Relaxed structures from a DFT study of B on Ga's site in GaN (P63mc)

They can include metastable forms, forms that only their symmetry keeps from distorting, and reference structures, such as a clean host or a free molecule. Many lattices were held, and may come from another functional. Learned potentials proposed many of the starting structures, and made any amorphous part.

A supercell with the defect (1 B, 35 Ga and 36 N atoms, charge +1, net moment 1 μB), relaxed in r2SCAN:
72
Lattice="-7.9599 2.7574 5.1846 7.9599 -2.7574 5.1846 4.7759 8.2721 5.1846" pbc="T T T"
N -0.005 1.833 1.946
Ga -1.598 0.916 2.598
Ga 1.588 0.964 2.605
N 6.363 -1.834 4.537
N 4.773 0.92 4.549
N -3.185 3.684 4.538
N 0.009 3.68 4.544
N 3.228 3.725 4.548
N -1.659 0.929 4.555
N 1.581 0.943 4.557
Ga 4.778 -0.915 5.192
Ga -0.034 1.845 5.187
Ga 6.386 1.811 5.181
Ga -3.274 1.866 5.178
Ga 3.194 1.866 5.187
Ga -1.587 4.593 5.185
Ga 1.608 4.602 5.187
Ga 4.844 4.642 5.181
Ga 3.266 7.375 5.179
N -3.192 1.838 7.124
N 0.003 1.829 7.147
N 3.173 1.833 7.148
N 6.369 1.838 7.134
N -4.782 4.598 7.131
N -1.591 4.587 7.14
N 1.591 4.601 7.142
N 4.777 4.594 7.131
N 7.966 4.6 7.131
N 0 7.364 7.149
N 3.188 7.352 7.127
N 4.765 -0.923 7.154
N 6.365 7.354 7.378
Ga 1.589 0.893 7.742
Ga -0.025 9.205 7.745
Ga -1.598 0.924 7.769
Ga 4.78 0.926 7.773
Ga 7.961 0.921 7.771
Ga -3.188 3.677 7.778
Ga 0.007 3.671 7.78
Ga 3.179 3.674 7.777
Ga 6.374 3.677 7.777
Ga 9.559 3.673 7.777
Ga -4.774 6.443 7.774
Ga -1.587 6.424 7.773
Ga 1.591 6.44 7.776
Ga 4.737 6.41 7.788
Ga 7.994 6.414 7.788
N 0.027 3.615 9.734
N 3.159 3.631 9.735
N 6.384 3.679 9.734
N 9.616 3.687 9.734
N -1.579 6.415 9.723
N 4.748 6.421 9.742
N 7.968 6.43 9.739
N 1.553 6.475 9.734
N 1.59 0.607 9.765
N -2.913 9.34 9.767
N -0.271 9.344 9.767
B -1.594 10.105 9.892
Ga 6.36 7.352 10.326
Ga 0.021 1.755 10.366
Ga 3.157 1.764 10.365
Ga 1.581 4.602 10.368
Ga 4.768 4.567 10.372
Ga 7.989 4.59 10.372
Ga -0.058 7.405 10.367
Ga 3.16 7.359 10.378
N 1.593 4.598 12.32
N 4.782 4.602 12.334
N 3.196 7.35 12.338
N 6.367 7.352 12.265
Ga 4.801 6.445 12.928

A supercell with the defect (1 B, 35 Ga and 36 N atoms, charge +1, net moment 1 μB), relaxed in HSE06:
72
Lattice="-7.9599 2.7574 5.1846 7.9599 -2.7574 5.1846 4.7759 8.2721 5.1846" pbc="T T T"
N -0.005 1.832 1.946
Ga -1.598 0.916 2.598
Ga 1.588 0.976 2.612
N 6.363 -1.834 4.537
N 4.773 0.92 4.549
N -3.184 3.684 4.539
N 0.009 3.681 4.544
N 3.228 3.725 4.548
N -1.658 0.928 4.555
N 1.582 0.945 4.56
Ga 4.778 -0.915 5.193
Ga -0.033 1.846 5.187
Ga 6.385 1.811 5.182
Ga -3.272 1.868 5.177
Ga 3.195 1.866 5.187
Ga -1.586 4.594 5.185
Ga 1.608 4.602 5.186
Ga 4.845 4.641 5.18
Ga 3.264 7.377 5.177
N -3.193 1.838 7.124
N 0.003 1.829 7.148
N 3.174 1.833 7.149
N 6.369 1.839 7.135
N -4.782 4.597 7.13
N -1.591 4.587 7.141
N 1.591 4.6 7.143
N 4.777 4.595 7.131
N 7.965 4.6 7.13
N -0.001 7.363 7.149
N 3.188 7.352 7.126
N 4.766 -0.922 7.155
N 6.365 7.353 7.414
Ga 1.59 0.892 7.734
Ga -0.025 9.205 7.738
Ga -1.596 0.924 7.769
Ga 4.78 0.925 7.773
Ga 7.96 0.922 7.77
Ga -3.187 3.677 7.778
Ga 0.006 3.671 7.78
Ga 3.178 3.673 7.775
Ga 6.373 3.676 7.777
Ga 9.56 3.672 7.776
Ga -4.772 6.444 7.773
Ga -1.587 6.424 7.773
Ga 1.589 6.44 7.774
Ga 4.726 6.404 7.796
Ga 8.005 6.408 7.796
N 0.026 3.616 9.735
N 3.159 3.631 9.735
N 6.383 3.679 9.734
N 9.616 3.687 9.734
N -1.58 6.415 9.724
N 4.746 6.42 9.745
N 7.97 6.429 9.742
N 1.553 6.474 9.734
N 1.59 0.608 9.761
N -2.913 9.342 9.762
N -0.271 9.345 9.763
B -1.594 10.106 9.869
Ga 6.36 7.353 10.324
Ga 0.018 1.755 10.364
Ga 3.16 1.764 10.364
Ga 1.581 4.6 10.367
Ga 4.768 4.567 10.372
Ga 7.988 4.589 10.373
Ga -0.059 7.403 10.365
Ga 3.159 7.359 10.379
N 1.593 4.597 12.32
N 4.782 4.602 12.334
N 3.195 7.35 12.339
N 6.367 7.353 12.262
Ga 4.801 6.445 12.92

A supercell with the defect (1 B, 35 Ga and 36 N atoms, charge +1, net moment 1 μB), relaxed in PBEsol:
72
Lattice="-7.9599 2.7574 5.1846 7.9599 -2.7574 5.1846 4.7759 8.2721 5.1846" pbc="T T T"
N -0.014 1.83 1.95
Ga 1.585 0.883 2.52
Ga -1.614 0.918 2.599
N 6.358 -1.834 4.537
N 1.585 0.915 4.489
N -3.185 3.684 4.535
N 0.01 3.674 4.549
N 3.218 3.714 4.549
N -1.645 0.927 4.554
N 4.773 0.921 4.552
Ga 4.758 -0.924 5.182
Ga -0.009 1.827 5.179
Ga 6.383 1.82 5.185
Ga -3.262 1.856 5.185
Ga 3.173 1.851 5.179
Ga -1.588 4.593 5.187
Ga 1.606 4.608 5.188
Ga 4.833 4.646 5.187
Ga 3.263 7.367 5.185
N 6.365 7.352 6.854
N 4.744 -0.93 7.149
N -3.188 1.843 7.13
N 0.015 1.817 7.146
N 3.156 1.828 7.147
N 6.37 1.832 7.137
N -4.775 4.598 7.135
N -1.586 4.589 7.14
N 1.591 4.604 7.142
N 4.781 4.587 7.135
N 7.962 4.594 7.134
N 0.001 7.382 7.147
N 3.186 7.357 7.131
Ga 4.801 6.446 7.705
Ga 7.924 6.45 7.704
Ga -1.602 0.916 7.771
Ga 1.586 0.863 7.828
Ga 4.766 0.917 7.77
Ga 7.962 0.907 7.779
Ga -3.188 3.676 7.784
Ga 0.006 3.659 7.778
Ga 3.18 3.672 7.779
Ga 6.372 3.669 7.784
Ga 9.56 3.681 7.78
Ga -4.773 6.439 7.777
Ga -1.588 6.432 7.771
Ga 1.589 6.445 7.779
Ga -0.055 9.218 7.83
N 0.023 3.625 9.732
N 3.167 3.647 9.736
N 6.382 3.68 9.738
N 9.601 3.693 9.735
N -1.578 6.419 9.721
N 4.777 6.437 9.674
N 7.944 6.445 9.67
N 1.565 6.47 9.736
N 1.59 0.647 9.817
N -2.945 9.322 9.818
N -0.24 9.328 9.817
Ga 6.363 7.356 10.343
Ga 0.024 1.765 10.373
Ga 3.155 1.779 10.372
Ga 1.584 4.606 10.372
Ga 4.774 4.6 10.365
Ga 7.983 4.618 10.364
Ga -0.043 7.412 10.373
Ga 3.191 7.353 10.369
B -1.592 10.108 10.374
N 1.591 4.599 12.323
N 4.781 4.619 12.332
N 3.211 7.341 12.334
N 6.365 7.353 12.274
Ga 4.822 6.457 13.014

A supercell with the defect (1 B, 35 Ga and 36 N atoms, charge +1, net moment 1 μB), relaxed in RPBE:
72
Lattice="-7.9599 2.7574 5.1846 7.9599 -2.7574 5.1846 4.7759 8.2721 5.1846" pbc="T T T"
N -0.014 1.829 1.95
Ga 1.585 0.88 2.518
Ga -1.614 0.917 2.599
N 6.357 -1.834 4.537
N 1.584 0.915 4.487
N -3.185 3.685 4.534
N -1.648 0.927 4.556
N 4.772 0.922 4.554
N 0.011 3.674 4.55
N 3.22 3.716 4.55
Ga 4.757 -0.925 5.183
Ga -0.01 1.826 5.179
Ga 6.385 1.819 5.185
Ga -3.265 1.856 5.183
Ga 3.172 1.852 5.179
Ga -1.589 4.593 5.187
Ga 1.606 4.609 5.188
Ga 4.834 4.648 5.186
Ga 3.267 7.366 5.184
N 6.365 7.352 6.846
N 4.743 -0.931 7.15
N -3.188 1.844 7.129
N 0.016 1.816 7.146
N 3.154 1.828 7.147
N 6.371 1.831 7.137
N -4.775 4.599 7.135
N -1.586 4.589 7.141
N 1.591 4.604 7.143
N 4.781 4.587 7.135
N 7.963 4.594 7.135
N 0.002 7.384 7.147
N 3.187 7.357 7.131
Ga 4.804 6.447 7.704
Ga 7.921 6.452 7.702
Ga -1.603 0.915 7.77
Ga 1.585 0.862 7.831
Ga 4.765 0.918 7.768
Ga 7.962 0.907 7.78
Ga -3.188 3.676 7.785
Ga 0.006 3.658 7.778
Ga 3.18 3.672 7.779
Ga 6.372 3.669 7.784
Ga 9.56 3.681 7.78
Ga -4.773 6.439 7.777
Ga -1.588 6.431 7.769
Ga 1.59 6.446 7.779
Ga -0.056 9.218 7.833
N 0.024 3.623 9.732
N 3.166 3.646 9.737
N 6.383 3.68 9.74
N 9.603 3.694 9.736
N -1.577 6.418 9.721
N 4.777 6.436 9.672
N 7.943 6.446 9.668
N 1.564 6.472 9.737
N 1.59 0.64 9.82
N -2.938 9.326 9.82
N -0.245 9.331 9.82
Ga 6.363 7.357 10.342
Ga 0.026 1.763 10.372
Ga 3.152 1.778 10.37
Ga 1.584 4.608 10.371
Ga 4.774 4.6 10.365
Ga 7.985 4.619 10.364
Ga -0.043 7.415 10.372
Ga 3.192 7.352 10.369
B -1.592 10.108 10.374
N 1.591 4.599 12.323
N 4.781 4.62 12.333
N 3.212 7.34 12.335
N 6.365 7.353 12.272
Ga 4.822 6.456 13.017
